compound & method & remark & site-to-site variation (standard deviation) of the reaction energy per H, vacancy (q = 0) filled from H₂ gas to give the filled vacancy (q = +1), Fermi level at CBM [eV] & site-to-site variation (standard deviation) of the reaction energy per H, vacancy (q = +2) filled from H₂ gas to give the filled vacancy (q = +1), Fermi level at CBM [eV] \\
\hline
an O vacancy holding one H in amorphous In-Ti oxide (In:Ti = 5:1) & r2SCAN & a learned potential made the glass; not checked against measurements & 0.42 & 0.56 \\